{"compound": "chalcopyrite As2MgSn", "space_group": "I-42d", "method": "WC", "Debye temperature from elastic constants [K]": 240.3}